Calculated properties

Q: What does r2SCAN meta-GGA give for Cs₃ErF₆ (space group C2/m)?
A: The electron effective mass for density of states calculations is 0.49 m_e, the effective conduction band density of states (300 K) is 8.6e+18 cm^-3, the energy separation to the next conduction band is 1.38 eV, the effective hole mass is 7.6 m_e, the density-of-states mass md* for holes is 7.9 m_e and the Nv at 300 K is 5.6e+20 cm^-3.

Task: estimate the r²SCAN+rVV10 result for CaLa2Te4 (space group I-42d).
Answer: electron effective mass for density of states calculations 0.55 m_e, effective conduction band density of states (300 K) 1e+19 cm^-3, energy separation to the next conduction band 0.05 eV, effective hole mass 0.73 m_e, density-of-states mass md* for holes 2.7 m_e and Nv at 300 K 1.1e+20 cm^-3

Q: What does r²SCAN+U give for Cu₂Ti₃Sb(PO₄)₆ (space group R3)?
A: The electron effective mass for density of states calculations is 14 m_e, the effective conduction band density of states (300 K) is 1.4e+21 cm^-3, the gap to the next-higher conduction band in the same spin channel is 0.07 eV, the energy of the opposite-spin conduction band minimum above the CBM is 0.12 eV, the density-of-states mass md* for holes is 32 m_e and the Nv at 300 K is 4.6e+21 cm^-3.

Task: estimate the r²SCAN+U result for Ca2VWO6 (space group I4/m).
Answer: electron effective mass for density of states calculations 9.1 m_e, effective conduction band density of states (300 K) 6.9e+20 cm^-3, gap to the next-higher conduction band in the same spin channel 0.07 eV, effective hole mass 3.1 m_e, density-of-states mass md* for holes 9.6 m_e and Nv at 300 K 7.4e+20 cm^-3

Task: estimate the r²SCAN+rVV10 result for LiYCdCl6 (space group P-31c).
Answer: electron effective mass for density of states calculations 0.91 m_e, effective conduction band density of states (300 K) 2.2e+19 cm^-3, energy separation to the next conduction band 0.02 eV, effective hole mass 3.4 m_e, density-of-states mass md* for holes 4.7 m_e and Nv at 300 K 2.6e+20 cm^-3

Task: estimate the r²SCAN+U result for Li₂MgVF₆ (space group R3).
Answer: electron effective mass for density of states calculations 0.38 m_e, effective conduction band density of states (300 K) 6e+18 cm^-3, gap to the next-higher conduction band in the same spin channel 0.87 eV, energy of the opposite-spin conduction band minimum above the CBM 0.37 eV, density-of-states mass md* for holes 41 m_e and Nv at 300 K 6.6e+21 cm^-3

Q: What does r²SCAN+rVV10 give for K₃GdBr₆ (space group C2)?
A: The electron effective mass for density of states calculations is 26 m_e, the effective conduction band density of states (300 K) is 3.4e+21 cm^-3, the gap to the next-higher conduction band in the same spin channel is 0.05 eV, the energy of the opposite-spin conduction band minimum above the CBM is 1.08 eV, the effective hole mass is 5.5 m_e and the density-of-states mass md* for holes is 5.3 m_e.

Q: What does r2SCAN meta-GGA give for SrLaMgTaO6 (space group F-43m)?
A: The electron effective mass for density of states calculations is 11 m_e, the effective conduction band density of states (300 K) is 8.7e+20 cm^-3, the energy separation to the next conduction band is 0.08 eV, the effective hole mass is 2.0 m_e, the density-of-states mass md* for holes is 5.9 m_e and the Nv at 300 K is 3.6e+20 cm^-3.

Q: What does r2SCAN meta-GGA give for ZnO (space group Pm-3n)?
A: The electron effective mass for density of states calculations is 0.26 m_e, the effective conduction band density of states (300 K) is 3.3e+18 cm^-3, the energy separation to the next conduction band is 4.61 eV, the effective hole mass is 1.7 m_e, the density-of-states mass md* for holes is 4.4 m_e and the Nv at 300 K is 2.3e+20 cm^-3.
Experiment gives ZnO (wurtzite, P63mc) a hole mass of 0.58 m_e.

Q: What does r2SCAN meta-GGA give for AlAsO₄ (space group Cmcm)?
A: The electron effective mass for density of states calculations is 0.42 m_e, the effective conduction band density of states (300 K) is 6.9e+18 cm^-3, the energy separation to the next conduction band is 1.76 eV, the effective hole mass is 2.5 m_e, the density-of-states mass md* for holes is 6.7 m_e and the Nv at 300 K is 4.3e+20 cm^-3.

Task: estimate the r2SCAN meta-GGA result for LaTiSbO6 (space group Pna21).
Answer: electron effective mass for density of states calculations 2.3 m_e, effective conduction band density of states (300 K) 9e+19 cm^-3, energy separation to the next conduction band 0.00 eV, effective hole mass 5.2 m_e, density-of-states mass md* for holes 6.5 m_e and Nv at 300 K 4.2e+20 cm^-3

Task: estimate the r2SCAN meta-GGA result for Li₂PbP₂O₇ (space group R32).
Answer: electron effective mass for density of states calculations 4.1 m_e, effective conduction band density of states (300 K) 2.1e+20 cm^-3, energy separation to the next conduction band 0.64 eV, effective hole mass 3.3 m_e, density-of-states mass md* for holes 3.2 m_e and Nv at 300 K 1.4e+20 cm^-3

Task: estimate the r2SCAN meta-GGA result for Ca₄Bi₆O₁₃ (space group Amm2).
Answer: electron effective mass for density of states calculations 1.7 m_e, effective conduction band density of states (300 K) 5.7e+19 cm^-3, energy separation to the next conduction band 0.47 eV, effective hole mass 1.4 m_e, density-of-states mass md* for holes 1.5 m_e and Nv at 300 K 4.6e+19 cm^-3

Task: estimate the r2SCAN meta-GGA result for Na₂S₅ (space group Pnma).
Answer: electron effective mass for density of states calculations 3.4 m_e, effective conduction band density of states (300 K) 1.6e+20 cm^-3, energy separation to the next conduction band 0.00 eV, effective hole mass 2.0 m_e, density-of-states mass md* for holes 3.3 m_e and Nv at 300 K 1.5e+20 cm^-3

Q: What does r²SCAN+rVV10 give for C₁₀H₉AuBrNS (space group P1̄)?
A: The electron effective mass for density of states calculations is 4.4 m_e, the effective conduction band density of states (300 K) is 2.3e+20 cm^-3, the energy separation to the next conduction band is 0.24 eV, the effective hole mass is 4.3 m_e, the density-of-states mass md* for holes is 5.5 m_e and the Nv at 300 K is 3.3e+20 cm^-3.

Task: estimate the r²SCAN+U result for BiCrAsO6 (space group C2).
Answer: electron effective mass for density of states calculations 8.1 m_e, effective conduction band density of states (300 K) 5.7e+20 cm^-3, gap to the next-higher conduction band in the same spin channel 1.56 eV, effective hole mass 1.2 m_e, density-of-states mass md* for holes 1.2 m_e and Nv at 300 K 3.3e+19 cm^-3